DFT results

HSE06 predicts that a Pt atom occupying a B lattice site in cubic boron arsenide in F-43m has a Pt–As nearest-neighbour bond length for charge 0 of 2.29 Å, an off-center distance of the Pt dopant, charge state 0 of 0.22 Å, a Pt–As nearest-neighbour bond length for charge -1 of 2.29 Å and an off-center distance of the Pt dopant, charge state -1 of 0.17 Å.